With r2SCAN meta-GGA, we obtain for ordered Hf0.5Zr1.5Ga in Fmm2 a mean bond length at the Hf site for 5-fold coordination of 2.876 Å.